Calculated properties

Formula; Space group; Case; Theory; Result
RuCuAl4; #123; (001) plane strained biaxially by +1.5%; GGA-PBEsol; mean atomic volume 16.5 Å^3/atom
TaMoFe4; #164; -; MACE-MPA-0 (machine-learned potential); "second-order elastic constant C44 68.84 GPa; Poisson's ratio from the Hill-averaged bulk and shear moduli 0.325; longitudinal sound velocity vl (polycrystalline) 5.197 km s⁻¹; isotropic aggregate VS 2.647 km s⁻¹; Debye temperature (elastic) 378.1 K"